Simulation summary

compound & symmetry & theory & binding energy of the lowest singlet exciton by the Bethe-Salpeter equation [eV] & height of the first bright exciton above the lowest singlet [meV] & total oscillator strength of the first bright exciton [per nm³] & best-polarised oscillator strength of the first bright exciton [per nm³] & height of the lowest singlet exciton above the lowest triplet [meV] \\
\hline
CaSrO$_{2}$ & R$\bar{3}$m & the Bethe-Salpeter equation (on r2SCAN's bands) & 0.542 & 0.000 & 0.87 & 1.3 & 56.6 \\